Simulation summary

We ran DFT (LDA) on a neutral O interstitial in HfIr3 (Pm-3m) (32-atom cell, Hf-rich) (remark: doubtful: it includes the strain energy of another functional's geometry) and found that its formation energy E_f is -0.57 eV. We ran revPBE on a neutral Cd-on-Te antisite (next to 4 Hg) in CdHg2Te3 (P3m1) (24-atom cell, from the pure elements) (remark: doubtful: it includes the strain energy of another functional's geometry) and found that its formation energy E_f is 2.31 eV. We ran revPBE on a neutral Cu antisite on the Cr site (Cu_Cr) in CrCuS2 (No. 160) (28-atom cell, from the pure elements) (remark: doubtful: it includes the strain energy of another functional's geometry) and found that its formation energy E_f is 1.97 eV. We ran DFT (LDA) on a neutral Se antisite on the S site (Se_S) in Ga4TeSe2S (No. 156) (32-atom cell, from the pure elements) (remark: doubtful: it includes the strain energy of another functional's geometry) and found that its formation energy E_f is 0.23 eV. When a neutral Ge monovacancy (V_Ge) (site 5 of 7) in Ge7Si3 (No. 160) (30-atom cell, Si-rich) is calculated with DFT-PBEsol (remark: doubtful), the formation energy E_f is 2.31 eV. When a neutral Ti antisite on the Zr site (Ti_Zr) in TiZrSi2 (No. 31) (32-atom cell, from the pure elements) is calculated with DFT-PBE, the formation energy E_f is 0.47 eV. We ran DFT-r2SCAN on a neutral Sc antisite on the Hf site (Sc_Hf) (site 2 of 3) in Al12Hf3Sc (No. 99) (32-atom cell, from the pure elements) (remark: doubtful: it includes the strain energy of another functional's geometry) and found that its formation energy E_f is -0.17 eV. We ran PET-MAD-S 1.6 (machine-learned potential) on a neutral Nb antisite on the Ta site (Nb_Ta) in Nb2TaN3 (No. 187) (24-atom cell, from the pure elements) and found that its formation energy E_f is -0.05 eV.